Simulation summary

## Yb3Co [Pnma]
r2SCAN+SOC results
DOS within ~0.4 eV of EF: 0.636 states/eV per atom

## Nb4Al3 [Cmmm], Sn replacing Al (SnAl), sublattice concentration 1/12
DFT (r2SCAN) results
DOS within ~0.4 eV of EF: 0.765 states/eV per atom

## NbO [Pm-3m], Rh replacing Nb (RhNb), Rh doping level: 8.33%
DFT (PBEsol) results
DOS within ~0.4 eV of EF: 0.431 states/eV per atom
spin polarization ratio near the Fermi energy: -4.03 %
net magnetic moment of the simulation cell (spin only): 1.006 Bohr magnetons
highest spin magnetic moment among all atomic sites: 0.738 Bohr magnetons

## NbMoRuC [P-6m2]
DFT (PBEsol) results
DOS within ~0.4 eV of EF: 0.608 states/eV per atom

## TaCuAl6 [P4/mmm], neutral Al monovacancy (VAl) (next to 8 Al and 4 Cu), supercell size: 32 atoms
HSE12s results
DOS within ~0.4 eV of EF: 0.407 states/eV per atom

## LaAlGe [P6_3/mmc], Sr replacing La (SrLa) (site 1 of 2), sublattice concentration 1/12
vdW-DF3-opt2 results
DOS within ~0.4 eV of EF: 0.377 states/eV per atom

## Y6Ge2Se3S [P-1]
DFT (PBEsol) results
DOS within ~0.4 eV of EF: 0.290 states/eV per atom

## MoNiP [P-62m]
BEEF-vdW results
DOS within ~0.4 eV of EF: 0.691 states/eV per atom

## TiMoGe4 [C2/m], Zr replacing Ti (ZrTi), sublattice concentration 1/6
r2SCAN+D3(BJ) results
DOS within ~0.4 eV of EF: 0.355 states/eV per atom

## SrCu2O3 [Cmmm], H replacing O (HO) (6-fold site), sublattice concentration 1/18
DFT (r2SCAN) results
DOS within ~0.4 eV of EF: 0.294 states/eV per atom

## epsilon-FeSi-type NiSi, Ga replacing Si (GaSi), Ga doping level: 12.5%
DFT (PBEsol) results
DOS within ~0.4 eV of EF: 0.330 states/eV per atom

## Ca2Pd2Si [Fdd2]
r2SCAN+SOC results
DOS within ~0.4 eV of EF: 0.373 states/eV per atom

## CuMn2S4 [I4_1/amd], Ge replacing Mn (GeMn), sublattice concentration 1/8
hybrid DFT (HSE06) results
DOS within ~0.4 eV of EF: 0.240 states/eV per atom
spin polarization ratio near the Fermi energy: 99.28 %
net magnetic moment of the simulation cell (spin only): 25 Bohr magnetons
highest spin magnetic moment among all atomic sites: 4.152 Bohr magnetons

## AgCu2 [Fd-3m], neutral Cu-on-Ag antisite defect (CuAg), supercell size: 48 atoms
DFT (LDA) results
DOS within ~0.4 eV of EF: 0.293 states/eV per atom

## Hf2O [P42/mnm]
r2SCAN+D3(BJ)-ATM results
DOS within ~0.4 eV of EF: 0.422 states/eV per atom

## Ag2SnBiTe4 [P2/m], W substituting for Bi, 1 in 4
DFT (PBEsol) results
remark: doubtful: a missing or small moment may come from starting with too little spin, or none
DOS within ~0.4 eV of EF: 0.372 states/eV per atom

## InAu2SbBi2 [Cm]
optB88-vdW results
DOS within ~0.4 eV of EF: 0.404 states/eV per atom

## Mg3HfCo8 [P3m1], neutral Mg-on-Co antisite (site 3 of 4), 36-atom cell
DFT (PBEsol) results
DOS within ~0.4 eV of EF: 1.102 states/eV per atom
spin polarization ratio near the Fermi energy: -38.99 %
net magnetic moment of the simulation cell (spin only): 23.12 Bohr magnetons
highest spin magnetic moment among all atomic sites: 1.262 Bohr magnetons

## MgSc2Au4Al [R-3m], neutral Sc monovacancy (VSc), supercell size: 32 atoms
HSE03 results
DOS within ~0.4 eV of EF: 0.394 states/eV per atom

## TiSnTaSe6 [P3m1], I replacing Se (ISe) (site 6 of 6), sublattice concentration 1/24
DFT (LDA) results
DOS within ~0.4 eV of EF: 0.390 states/eV per atom

## La3Pt2NiZn3 [P-62m], neutral Pt monovacancy (VPt), supercell size: 27 atoms
DFT (r2SCAN) results
DOS within ~0.4 eV of EF: 0.672 states/eV per atom

## Ti3PtSi4 [Pm], W substituting for Ti (site 3 of 3), 1 in 12
DFT (r2SCAN) results
DOS within ~0.4 eV of EF: 0.547 states/eV per atom

## WPd12Sn3 [P4/mmm]
r2SCAN+SOC results
DOS within ~0.4 eV of EF: 0.476 states/eV per atom

## Mg6YTi [P4/mmm], La substituting for Y, 1 in 4
MS-B86bl results
DOS within ~0.4 eV of EF: 0.650 states/eV per atom
spin polarization ratio near the Fermi energy: -1.77 %
net magnetic moment of the simulation cell (spin only): 9.958 Bohr magnetons
highest spin magnetic moment among all atomic sites: 1.467 Bohr magnetons

## Hf3TaS7Se [P3m1], Cl substituting for S (site 4 of 7), 1 in 28
DFT (LDA) results
remark: doubtful: the average over energy may be far from the value at the Fermi level itself, and can even change the other way
DOS within ~0.4 eV of EF: 0.189 states/eV per atom

## Sc2Mn3Al [R-3m]
MS-PBEl results
DOS within ~0.4 eV of EF: 0.839 states/eV per atom

## PtPdNi3 [C2/m], Ag substituting for Pd, 1 in 6
DFT (r2SCAN) results
DOS within ~0.4 eV of EF: 0.969 states/eV per atom
spin polarization ratio near the Fermi energy: -65.03 %
net magnetic moment of the simulation cell (spin only): 17.94 Bohr magnetons
highest spin magnetic moment among all atomic sites: 0.958 Bohr magnetons

## Ti4C3Bi [P6_3/mmc]
DFT (LDA) results
DOS within ~0.4 eV of EF: 0.494 states/eV per atom

## TiMo3S2Te6 [P3m1], Se replacing Te (SeTe) (site 1 of 6), sublattice concentration 1/24
r2SCAN+rVV10 results
DOS within ~0.4 eV of EF: 0.247 states/eV per atom

## La2PdNi3Ga4 [P-4m2], neutral Ni-on-La antisite, 30-atom cell
SOGGA11 results
DOS within ~0.4 eV of EF: 0.705 states/eV per atom

## TaNbW2 [F-43m], Pb replacing Nb (PbNb), sublattice concentration 1/8
DFT (r2SCAN) results
remark: doubtful
DOS within ~0.4 eV of EF: 0.677 states/eV per atom

## BaSi2 [P6/mmm], Cs replacing Ba (CsBa), sublattice concentration 1/12
PBEsol+D3(BJ)+U results
DOS within ~0.4 eV of EF: 0.528 states/eV per atom